Calculated properties

[a dielectric-dependent hybrid with spin–orbit coupling] interface of Pb₀.₅Sr₀.₅SnO₃ with Ba₀.₅Sr₀.₅Zr₀.₇₅Sn₀.₂₅O₃ grown on SrHf₀.₇₅Ti₀.₂₅O₃(001) (remark: this method failed a lab check: barrier for electrons): CBO (Ba0.5Sr0.5Zr0.75Sn0.25O3 relative to Pb0.5Sr0.5SnO3) = 1.83 eV
[HSE06 with spin–orbit coupling] interface of Ge₀.₉₆₈₇₅Si₀.₀₃₁₂₅ with Ge grown on Ge(001): CBO (Ge relative to Ge0.96875Si0.03125) = 0.00379 eV, VBO (Ge0.96875Si0.03125 relative to Ge) = -0.0208 eV, calculated band gap of Ge0.96875Si0.03125 = 0.733 eV, calculated band gap of Ge = 0.716 eV
[HSE06 with spin–orbit coupling] interface of Ge₀.₇₁₈₇₅Si₀.₂₈₁₂₅ with Ge₀.₃₄₃₇₅Si₀.₆₅₆₂₅ grown on Ge(001): CBO (Ge0.34375Si0.65625 relative to Ge0.71875Si0.28125) = -0.370 eV, VBO (Ge0.71875Si0.28125 relative to Ge0.34375Si0.65625) = 0.185 eV, calculated band gap of Ge0.71875Si0.28125 = 0.774 eV, calculated band gap of Ge0.34375Si0.65625 = 0.589 eV
[HSE06 with spin–orbit coupling] Al0.75Ga0.25As0.625Sb0.375/GaAs0.625Sb0.375 on InP(001): CBO (GaAs₀.₆₂₅Sb₀.₃₇₅ relative to Al₀.₇₅Ga₀.₂₅As₀.₆₂₅Sb₀.₃₇₅) = -0.534 eV, VBO (Al₀.₇₅Ga₀.₂₅As₀.₆₂₅Sb₀.₃₇₅ relative to GaAs₀.₆₂₅Sb₀.₃₇₅) = -0.357 eV, calculated band gap of Al₀.₇₅Ga₀.₂₅As₀.₆₂₅Sb₀.₃₇₅ = 1.53 eV, calculated band gap of GaAs₀.₆₂₅Sb₀.₃₇₅ = 0.637 eV
[a dielectric-dependent hybrid with spin–orbit coupling] interface of SrTi₀.₇₅Sn₀.₂₅O₃ with Ba₀.₅Pb₀.₅Zr₀.₇₅Ge₀.₂₅O₃ grown on KTaO₃(001) (remark: this method failed a lab check: barrier for electrons): CBO (Ba0.5Pb0.5Zr0.75Ge0.25O3 relative to SrTi0.75Sn0.25O3) = 1.55 eV
[HSE06 with spin–orbit coupling] In0.1875Al0.125Ga0.6875As/Al0.875Ga0.125As0.8125P0.1875 on GaAs(001): CBO (Al₀.₈₇₅Ga₀.₁₂₅As₀.₈₁₂₅P₀.₁₈₇₅ relative to In₀.₁₈₇₅Al₀.₁₂₅Ga₀.₆₈₇₅As) = 0.139 eV, VBO (In₀.₁₈₇₅Al₀.₁₂₅Ga₀.₆₈₇₅As relative to Al₀.₈₇₅Ga₀.₁₂₅As₀.₈₁₂₅P₀.₁₈₇₅) = 0.580 eV, calculated band gap of In₀.₁₈₇₅Al₀.₁₂₅Ga₀.₆₈₇₅As = 1.23 eV, calculated band gap of Al₀.₈₇₅Ga₀.₁₂₅As₀.₈₁₂₅P₀.₁₈₇₅ = 1.95 eV
[HSE06 with spin–orbit coupling] interface of In₀.₂₅Al₀.₁₈₇₅Ga₀.₅₆₂₅As with In₀.₃₇₅Al₀.₄₃₇₅Ga₀.₁₈₇₅As₀.₇₅P₀.₂₅ grown on GaAs(001): CBO (In₀.₃₇₅Al₀.₄₃₇₅Ga₀.₁₈₇₅As₀.₇₅P₀.₂₅ relative to In₀.₂₅Al₀.₁₈₇₅Ga₀.₅₆₂₅As) = 0.220 eV, VBO (In₀.₂₅Al₀.₁₈₇₅Ga₀.₅₆₂₅As relative to In₀.₃₇₅Al₀.₄₃₇₅Ga₀.₁₈₇₅As₀.₇₅P₀.₂₅) = 0.245 eV, calculated band gap of In₀.₂₅Al₀.₁₈₇₅Ga₀.₅₆₂₅As = 1.26 eV, calculated band gap of In₀.₃₇₅Al₀.₄₃₇₅Ga₀.₁₈₇₅As₀.₇₅P₀.₂₅ = 1.73 eV
[a dielectric-dependent hybrid with spin–orbit coupling] interface of β-Ga₁.₇₅Al₀.₂₅O₃ with β-Al₀.₅In₀.₂₅Ga₁.₂₅O₃ grown on β-Al₀.₅In₀.₂₅Ga₁.₂₅O₃(001): CBO (β-Al0.5In0.25Ga1.25O3 relative to β-Ga1.75Al0.25O3) = 0.0201 eV, calculated band gap of β-Ga1.75Al0.25O3 = 5.15 eV, calculated band gap of β-Al₀.₅In₀.₂₅Ga₁.₂₅O₃ = 5.11 eV
[HSE06 with spin–orbit coupling] interface of Sn₀.₀₆₂₅Ge₀.₉₃₇₅ with Hg₀.₁₂₅Mg₀.₈₇₅S₀.₇₅Se₀.₁₂₅Te₀.₁₂₅ grown on In₀.₃₁₂₅Ga₀.₆₈₇₅As(110) (remark: this method failed a lab check: barrier for electrons): CBO (Hg0.125Mg0.875S0.75Se0.125Te0.125 relative to Sn0.0625Ge0.9375) = 0.311 eV
[HSE06 with spin–orbit coupling] interface of In₀.₈₁₂₅Al₀.₀₆₂₅Ga₀.₁₂₅Sb with In₀.₈₁₂₅Al₀.₀₆₂₅Ga₀.₁₂₅As₀.₄₃₇₅Sb₀.₅₆₂₅ grown on In₀.₈₁₂₅Al₀.₀₆₂₅Ga₀.₁₂₅As₀.₄₃₇₅Sb₀.₅₆₂₅(001): CBO (In₀.₈₁₂₅Al₀.₀₆₂₅Ga₀.₁₂₅As₀.₄₃₇₅Sb₀.₅₆₂₅ relative to In₀.₈₁₂₅Al₀.₀₆₂₅Ga₀.₁₂₅Sb) = -0.373 eV, VBO (In₀.₈₁₂₅Al₀.₀₆₂₅Ga₀.₁₂₅Sb relative to In₀.₈₁₂₅Al₀.₀₆₂₅Ga₀.₁₂₅As₀.₄₃₇₅Sb₀.₅₆₂₅) = 0.317 eV, calculated band gap of In₀.₈₁₂₅Al₀.₀₆₂₅Ga₀.₁₂₅Sb = 0.232 eV, calculated band gap of In₀.₈₁₂₅Al₀.₀₆₂₅Ga₀.₁₂₅As₀.₄₃₇₅Sb₀.₅₆₂₅ = 0.175 eV
[HSE06 with spin–orbit coupling] interface of InAs with Al₀.₆₈₇₅Ga₀.₃₁₂₅P₀.₀₆₂₅Sb₀.₉₃₇₅ grown on InAs(001): CBO (Al₀.₆₈₇₅Ga₀.₃₁₂₅P₀.₀₆₂₅Sb₀.₉₃₇₅ relative to InAs) = 1.38 eV, VBO (InAs relative to Al₀.₆₈₇₅Ga₀.₃₁₂₅P₀.₀₆₂₅Sb₀.₉₃₇₅) = -0.307 eV, calculated band gap of InAs = 0.300 eV, calculated band gap of Al₀.₆₈₇₅Ga₀.₃₁₂₅P₀.₀₆₂₅Sb₀.₉₃₇₅ = 1.37 eV
[HSE06 with spin–orbit coupling] interface of MgS with Ge grown on Ge(110) (remark: this method failed a lab check: barrier for electrons): CBO (Ge relative to MgS) = -0.502 eV
[HSE06 with spin–orbit coupling] In0.1875Al0.25Ga0.5625As/GaAs on GaAs(001): CBO (GaAs relative to In₀.₁₈₇₅Al₀.₂₅Ga₀.₅₆₂₅As) = -0.0614 eV, VBO (In₀.₁₈₇₅Al₀.₂₅Ga₀.₅₆₂₅As relative to GaAs) = -0.0635 eV, calculated band gap of In₀.₁₈₇₅Al₀.₂₅Ga₀.₅₆₂₅As = 1.43 eV, calculated band gap of GaAs = 1.30 eV
[HSE06 with spin–orbit coupling] interface of GaSb with In₀.₅₆₂₅Al₀.₀₆₂₅Ga₀.₃₇₅As grown on In₀.₅₆₂₅Al₀.₀₆₂₅Ga₀.₃₇₅As(001): CBO (In₀.₅₆₂₅Al₀.₀₆₂₅Ga₀.₃₇₅As relative to GaSb) = -0.834 eV, VBO (GaSb relative to In₀.₅₆₂₅Al₀.₀₆₂₅Ga₀.₃₇₅As) = 0.867 eV, calculated band gap of GaSb = 0.653 eV, calculated band gap of In₀.₅₆₂₅Al₀.₀₆₂₅Ga₀.₃₇₅As = 0.686 eV
[HSE06 with spin–orbit coupling] interface of In₀.₅Ga₀.₅As₀.₅Sb₀.₅ with Al₀.₅In₀.₅As grown on InP(001): CBO (Al0.5In0.5As relative to In0.5Ga0.5As0.5Sb0.5) = 0.190 eV, VBO (In0.5Ga0.5As0.5Sb0.5 relative to Al0.5In0.5As) = 0.830 eV, calculated band gap of In₀.₅Ga₀.₅As₀.₅Sb₀.₅ = 0.409 eV, calculated band gap of Al0.5In0.5As = 1.43 eV
[HSE06 with spin–orbit coupling] Al0.125Ga0.875As0.8125P0.1875/In0.1875Ga0.8125As on GaAs(001): CBO (In₀.₁₈₇₅Ga₀.₈₁₂₅As relative to Al₀.₁₂₅Ga₀.₈₇₅As₀.₈₁₂₅P₀.₁₈₇₅) = -0.355 eV, VBO (Al₀.₁₂₅Ga₀.₈₇₅As₀.₈₁₂₅P₀.₁₈₇₅ relative to In₀.₁₈₇₅Ga₀.₈₁₂₅As) = -0.207 eV, calculated band gap of Al₀.₁₂₅Ga₀.₈₇₅As₀.₈₁₂₅P₀.₁₈₇₅ = 1.60 eV, calculated band gap of In₀.₁₈₇₅Ga₀.₈₁₂₅As = 1.03 eV
[HSE06 with spin–orbit coupling] interface of Ge with Ge₀.₇₈₁₂₅Si₀.₂₁₈₇₅ grown on Si(110): CBO (Ge0.78125Si0.21875 relative to Ge) = -0.0224 eV, VBO (Ge relative to Ge0.78125Si0.21875) = 0.251 eV, calculated band gap of Ge = 0.173 eV, calculated band gap of Ge0.78125Si0.21875 = 0.402 eV
[a dielectric-dependent hybrid with spin–orbit coupling] SrHfO3/KTa0.75Nb0.25O3 on NdScO3(001) (remark: this method failed a lab check: barrier for electrons): CBO (KTa₀.₇₅Nb₀.₂₅O₃ relative to SrHfO₃) = -2.55 eV
[HSE06 with spin–orbit coupling] GaN/AlN on Al0.5Ga0.5N(0001): CBO (AlN relative to GaN) = 1.39 eV, calculated band gap of GaN = 3.29 eV, calculated band gap of AlN = 5.36 eV; vs observed: the interface of AlN with GaN (zincblende): conduction band offset = 1.4 eV (in size, at Gamma point)
[HSE06 with spin–orbit coupling] interface of InP₀.₃₇₅As₀.₆₂₅ with InP₀.₆₂₅As₀.₃₇₅ grown on InP(001): CBO (InP0.625As0.375 relative to InP0.375As0.625) = 0.116 eV, VBO (InP0.375As0.625 relative to InP0.625As0.375) = 0.143 eV, calculated band gap of InP0.375As0.625 = 0.697 eV, calculated band gap of InP0.625As0.375 = 0.956 eV
[HSE06 with spin–orbit coupling] interface of Si with Sn0.09375Si0.90625 grown on Sn0.09375Si0.90625(001): CBO (Sn0.09375Si0.90625 relative to Si) = 0.194 eV, VBO (Si relative to Sn0.09375Si0.90625) = -0.152 eV, calculated band gap of Si = 0.811 eV
[a dielectric-dependent hybrid with spin–orbit coupling] interface of CaTi₀.₅Sn₀.₅O₃ with Ca₀.₅Pb₀.₅Sn₀.₅Ti₀.₅O₃ grown on SrTiO₃(001) (remark: this method failed a lab check: barrier for electrons): CBO (Ca0.5Pb0.5Sn0.5Ti0.5O3 relative to CaTi0.5Sn0.5O3) = -0.276 eV
[a dielectric-dependent hybrid with spin–orbit coupling] interface of β-Al₁.₅In₀.₂₅Ga₀.₂₅O₃ with β-AlGa₀.₅In₀.₅O₃ grown on β-Al₀.₇₅Ga₁.₂₅O₃(010): CBO (β-AlGa0.5In0.5O3 relative to β-Al1.5In0.25Ga0.25O3) = -1.04 eV, calculated band gap of β-Al₁.₅In₀.₂₅Ga₀.₂₅O₃ = 6.35 eV, calculated band gap of β-AlGa0.5In0.5O3 = 5.19 eV
[a dielectric-dependent hybrid with spin–orbit coupling] interface of KTaO₃ with BaTiO₃ grown on Ba₀.₅Pb₀.₅Sn₀.₂₅Ti₀.₇₅O₃(001) (remark: this method failed a lab check: barrier for electrons): CBO (BaTiO₃ relative to KTaO₃) = -0.194 eV